At the scalar-relativistic r²SCAN level, an isolated Rb⁰–Mo⁰ atom pair (state: lowest found, energy reference: free atoms) (remark: not checked against measurements) shows an interaction energy (1.4 Å apart) of 38.70 eV, an interaction energy (1.5 Å apart) of 26.32 eV, an interaction energy (1.6 Å apart) of 18.03 eV, an interaction energy (1.8 Å apart) of 8.597 eV, an interaction energy (2 Å apart) of 4.290 eV and an interaction energy (2.2 Å apart) of 2.165 eV. According to r²SCAN+rVV10, the reaction SiCl2(g) → SiCl2* (addition to dangling bonds; the Si atom bridges the two sites) at two neighbouring rebonded atoms at a step's foot (bare Si and bare Si) on clean vicinal Si(001)-2×1 with rebonded SB steps (slab model with a 4.73 nm² lateral cell) (remark: this method missed its lab check on barriers; no saddle was found; the steps were kept buckled, though a level form with spins is lower in some methods) has an activation barrier (from the start of the path) of 0.00 eV. At the r2SCAN meta-GGA level, a missing Si atom close to the Si$_{4}$O$_{5}$N$_{2}$/Si(001) heterointerface (Si region, 5.0 Å from interface no. 2, 4 Si in the site's first coordination shell, ε$_{F}$ at the Si valence band top, atoms exchanged with elemental Si) (remark: one site in one model; a nearby site is lower; a lower state of another sort isn't counted; not checked against measurements) shows a formation energy (charge 0) of 2.68 eV. According to DD-PBE0, N on O's site in amorphous In-Ga oxide (In:Ga = 1:1) (at an O site originally bonded to Ga at 1.88 Å, Ga at 1.90 Å, In at 2.18 Å) (remark: a learned potential made the glass; not checked against measurements, and a related check on crystals missed; a single hole may be bound too weakly; one site in one model; may include the glass's own relaxation) has an effective correlation energy U of -0.88 eV. At the CCSD(T)//ωB97X-D3(BJ) level, the gas-phase dissociative electron attachment e⁻ + C2F3Cl → CFCl⁻ + CF2 (parent molecule: chlorotrifluoroethylene) (remark: not checked against measurements) shows a thermochemical threshold energy at 0 K of 2.44 eV. According to ωB97M-V//ωB97X-D3(BJ), gaseous BaCl2 (name: barium dichloride) (remark: not checked against measurements) has a vertical ionization energy of 10.05 eV, an adiabatic ionization energy of 8.90 eV, a vertical electron affinity of 0.73 eV, an adiabatic electron affinity of 0.85 eV and an anion vertical detachment energy of 0.88 eV. According to a collision-limit estimate on CCSD(T)//PBE0-D3(BJ), the gas-phase reaction ZnCl(dmp) → ZnCl + dmp (dmp: 3-dimethylaminopropyl) (remark: not checked against measurements) has a log10 of an upper bound on the high-pressure rate constant in s⁻¹ (200 °C) of -22.2, a log10 of an upper bound on the high-pressure rate constant in s⁻¹ (300 °C) of -14.9 and a log10 of an upper bound on the high-pressure rate constant in s⁻¹ (400 °C) of -9.7. At the HSE06 hybrid DFT level, interstitial zirconium ($\mathrm{Zr_{i}}$) in monoclinic zirconium dioxide [P2$_{1}$/c] (charge +1, spin 1/2, about C1 symmetry, nucleus: O with 4 Zr at 2.14 to 2.24 Å, 2.16 Å from the atom with the most spin) shows a principal ¹⁷O hyperfine value (smallest in size) of 3.87 MHz, a principal ¹⁷O hyperfine value (middle in size) of -5.53 MHz, a principal ¹⁷O hyperfine value (largest in size) of 8.11 MHz and a core-polarization part of the isotropic ¹⁷O hyperfine coupling of 0.53 MHz. At the transition-state theory on optB88-vdW//r²SCAN+rVV10 level, acetylacetone (enol) adsorbed on bare (0001) face of ruthenium (1.01 nm² surface unit cell, gas-phase pressure of 10 Pa) (remark: not checked against measurements) shows a log10 of the equilibrium fractional coverage by the intact molecule, ignoring reactions (250 °C) of -0.8. At the ωB97M-V//ωB97X-D3(BJ) level, the gas-phase dissociation Ti(C5Me5)(OMe)2⁻ → Ti(OMe)2⁻ + C5Me5 (remark: not checked against measurements; a ground state's spin is unsure; more diffuse functions might bind the anion more; the ion is at best metastable) shows a dissociation energy at 0 K of 3.26 eV. According to r²SCAN+rVV10, a-HfO$_{2}$/a-InGaZnO$_{4}$ interface with a nearby oxygen vacancy (6.7 Å into the amorphous InGaZnO4 from interface 2, total charge 0, reaction: the O vacancy + H2 → 2 H on its cations) (remark: one path at one site in one model; may include a change elsewhere in the stack; the reactants have a lower arrangement; the products have a lower arrangement; not checked against measurements) has a reaction energy (final less initial state) of -0.36 eV. At the transition-state theory on r²SCAN+rVV10 level, the reaction HfI4 → HfI3* + I* at a full inhibitor layer of butanal (bound by butanal → C4H7O* + ½ H2; 4.0 per nm²) on bare (110) face of tungsten (1.48 nm² surface unit cell, gas-phase pressure of 10 Pa) (remark: not checked against measurements; from a constrained structure, not a true saddle; the inhibitors move aside, over an unknown barrier; the product can fall back, so it assumes a further step that takes 1 s; with estimated vibrations) shows a log10 of the net rate per site in s⁻¹, ignoring competing reactions (150 °C) of -17.4, a log10 of the net rate per site in s⁻¹, ignoring competing reactions (250 °C) of -15.6 and a log10 of the net rate per site in s⁻¹, ignoring competing reactions (350 °C) of -15.3. At the r²SCAN-D4/SMD//B3LYP-D4 level, Si–C bond cleavage in the SiC or SiCO cluster model Si(OH)$_{3}$-C(SiH$_{3}$)$_{3}$ by HF in aqueous solution (3 extra explicit H2O, [etchant] = 1 M, associative pathway) (remark: this method missed its lab check) shows a Gibbs energy of the reactant complex relative to the separated reactants (25 °C) of 11.6 kJ/mol, a Gibbs energy of the first transition state relative to the separated reactants (Si-F forms, 25 °C) of 66.4 kJ/mol, a Gibbs energy of the first intermediate relative to the separated reactants (adduct, 25 °C) of 35.0 kJ/mol, a Gibbs energy of the second intermediate relative to the separated reactants (with the bond broken and a new group on the center, 25 °C) of 75.8 kJ/mol, a Gibbs energy of the third transition state relative to the separated reactants (3 H transfers, 25 °C) of 84.6 kJ/mol and a Gibbs energy of the product complex relative to the separated reactants (25 °C) of -79.0 kJ/mol. At the DFT (PBEsol) level, the Li vacancy on Li-terminated L12 Al3Li(100) (surface atoms displaced to the lowest-energy structure found in the as-cut cell) (remark: not checked against measurements; its lowest form is Al vacancy plus Al on Li's site; this form of the face wouldn't be stable in equilibrium) shows an effective formation energy (against the bulk, stoichiometric crystal at 300 °C) of 0.28 eV. According to r²SCAN on HSE06 geometries, N on C's site next to a vacancy of C in 4H-SiC [P63mc] (4H polytype, charge 0, spin 1/2, on the hexagonal site of C and the quasi-cubic site of C, about Cs symmetry, nucleus: C with 4 Si at 1.87 to 2.01 Å, 3.43 Å from the atom with the most spin, mean of 2 alike) (remark: in a test radical the isotropic part was over 25% off the all-electron value) has an isotropic ¹³C hyperfine coupling a of 38.7 MHz and an axial ¹³C hyperfine coupling b (A∥ = a + 2b) of 4.60 MHz. At the ωB97M-V//ωB97X-D3(BJ) level, the gas-phase dissociation SnCl3(OtBu)⁻ → SnCl2(OtBu)⁻ + Cl (remark: not checked against measurements) shows a dissociation energy at 0 K of 1.98 eV. At the r²SCAN on HSE06 geometries level, As on Si's site next to interstitial F in α-quartz SiO2 [P3221] (charge -1, spin 1/2, about C1 symmetry, nucleus: O with 1 Si at 1.59 Å and 1 As at 1.85 Å, 1.85 Å from the atom with the most spin) (remark: this charge is never the stable one; in a test radical the isotropic part was over 25% off the all-electron value) shows an isotropic ¹⁷O hyperfine coupling a of -81.9 MHz and an axial ¹⁷O hyperfine coupling b (A∥ = a + 2b) of -27.5 MHz. At the PBEsol ΔSCF on r²SCAN+rVV10 geometries level, a surface Mo atom (bonded to 10 Mo, and to C of the adsorbate; level with the adsorbate-free surface's top heavy atom; one of 2 alike) beside the adsorbed product of the step Et* → CH2=CH2* + H* (earlier: Et is adsorbed alone) on adsorbate-free Mo (110) facet (adsorbate coverage of 0.89 per nm²) (remark: the product may have lower forms) shows a core-level Mo 3d5/2 binding energy (from the Fermi level, calibrated to one measured line) of 227.78 eV and a core-level Mo 3d5/2 binding-energy shift (relative to the substrate's own line) of -0.12 eV. According to HSE06 on r²SCAN geometries, an O atom (neighbours Ga at 1.82 Å (which has 3 O), Ga at 1.89 Å (4 O), In at 2.11 Å (6 O); 2.33 Å from the defect) at an O vacancy (charge +1; the missing O was bonded to 1 In, 1 Ga and 2 Zn; nearest metals Ga at 1.8 Å, Zn at 2.1 Å, In at 2.3 Å, Zn at 2.7 Å and Ga at 3.5 Å) in amorphous phase of InGaZnO$_{4}$ (270 K/ps quench) (remark: a learned potential made the glass; it may ionize in a larger cell; this form is never the stable one in HSE06) has a net s spin on the atom (in its PAW sphere) of 0.008 electrons and a net p spin on the atom (in its PAW sphere) of 0.032 electrons. At the r2SCAN meta-GGA level, a manganese-vacancy complex (VTa–MnTa) in alpha-tantalum metal (ground-state configuration along the migration path) (remark: the same calculation in PBEsol missed its lab check) shows a relaxation volume of -16.0 Å³. According to r²SCAN+rVV10 with HSE06 band edges, an iron substitutional on germanium (FeGe) in cristobalite-like germanium diselenide [I-42d] (remark: less sure for a partly filled d or f shell; this method missed its lab check) has a transition level above valence band (+1/0) of 0.15 eV, a transition level below conduction band (+1/0) of 2.23 eV, a transition level above valence band (0/-1) of 0.73 eV, a transition level below conduction band (0/-1) of 1.64 eV, a transition level above valence band (-1/-2) of 1.95 eV and a transition level below conduction band (-1/-2) of 0.43 eV. According to RPBE on r²SCAN geometries, Rh substituted at the Ti position in non-crystalline Ti$_{42}$C$_{17}$N$_{41}$ (averaged over the different sites) (remark: not checked against measurements; a learned potential made the glass) has a substitution energy (against bulk Rh and bulk Ti) of 3.29 eV. At the LAK on r²SCAN geometries level, an O atom (bonded to 2 In and 1 Ga at 1.81 to 2.19 Å) in a-In–Ga–Zn–O with cation ratio In:Ga:Zn = 2:1:1 (no defects, quench #7) (remark: such values missed their lab check; a learned potential made the glass) shows a quadrupole coupling C_Q of ¹⁷O of 4.29 MHz. At the PBE0-D3(BJ)/SMD//B3LYP-D4 with no outer waters level, the aqueous conversion of [Mn(OH)(H2O)5]⁺ (octahedral, sextet) to [Mn(OH)(H2O)3]⁺ (tetrahedral, sextet) (balanced by liquid water) (remark: not checked against measurements) shows a standard Gibbs energy change at 25 °C of 13.4 kJ/mol. At the LAK on r²SCAN geometries level, a Zn atom (neighbours O at 1.87, 1.93 and 2.01 Å; nearest metal Zn at 3.00 Å; 2.25 Å from the defect) at an O vacancy (charge +1; the missing O was bonded to 1 In, 1 Ga and 2 Zn; nearest metals Ga at 2.0 Å, Zn at 2.1 Å, Zn at 2.3 Å, In at 2.6 Å and Ga at 3.3 Å) in a-In–Ga–Zn–O with cation ratio In:Ga:Zn = 3:1:2 (remark: a learned potential made the glass; this form is never the stable one in HSE06) shows a net s spin on the atom (in its PAW sphere) of 0.004 electrons, a net p spin on the atom (in its PAW sphere) of 0.016 electrons and a net d spin on the atom (in its PAW sphere) of 0.013 electrons. At the ωB97M-V//ωB97X-D3(BJ) level, the fragmentation of gas-phase MoF$_{2}$(OH)⁺ to OH⁺ and neutral MoF$_{2}$ (remark: not checked against measurements) shows a dissociation energy at 0 K of 8.71 eV. According to RPBE, a-HfO$_{2}$/a-Al$_{2}$O$_{3}$ interface with a nearby oxygen vacancy (0.9 Å into the amorphous HfO2 from interface 1, total charge 0, reaction: among the atoms of the O vacancy + H2, a step that breaks Hf-H, Hf-H and Al-H and forms Hf-H, Hf-H and Al-H) (remark: one path at one site in one model; a more direct path may be much lower; not checked against measurements) has a forward barrier of 1.62 eV and a reverse barrier of 1.62 eV. According to r2SCAN meta-GGA, Al at the Cu(111)/TiN(111) coincidence interface with N-terminated TiN (0.66 nm² of interface per solute atom, surface cell ratio 4:3, relative rotation 30°, residual TiN strain -2.4% / -2.4%) (remark: this method missed its lab check; an idealized interface, with no sites tried inside the TiN; may not be fully relaxed) has a Rice-Wang change in the work of separation per solute atom (negative if embrittling) (solute on the Cu fracture surface) of 0.33 eV and a change in the work of separation per area (solute on the Cu fracture surface) of 0.08 J/m². At the r²SCAN + Landauer transport level, an hcp Zr bicrystal boundary of symmetric tilt type, GB plane (11-22), tilt axis [1-100] (remark: this method missed its lab check; a lower structure may exist) shows a specific resistance of 3.42 fΩ m², a mean electron reflection probability of 63.8 % and a Landauer conductance per area of 0.1866 ×10¹⁵ S/m². According to r²SCAN with HSE06 band edges, an interstitial tantalum atom ($\mathrm{Ta_{i}}$) in cubic boron nitride (under the most favourable growth conditions for the dopant, Δμ_Ta = -0.92 eV relative to the elemental phase) (remark: a lower state may be missing; an unsure finite-size correction; the guest may have taken a host atom's site; not checked against measurements) has a formation energy with Fermi level at valence band top (charge +5) of 11.69 eV and a formation energy with Fermi level at valence band top (charge +4) of 12.54 eV. At the PW6B95-D3(BJ)//ωB97X-D3(BJ) level, the vapor-phase oxidative addition (OA) step Co(CO)$_{3}$ + HI → CoHI(CO)$_{3}$ (remark: the same calculation in ωB97M-V missed its lab check on transition metals' reaction enthalpies; the path may end in a higher isomer of the product) shows a reaction enthalpy at 298 K of -95.6 kJ/mol. At the r2SCAN meta-GGA level, W migration by the vacancy mechanism in rock-salt TiN [Fm-3m] (path: the lowest for long-range travel, on Ti's site, paired with a vacancy of Ti) (remark: not checked against measurements) shows a migration barrier of 4.43 eV.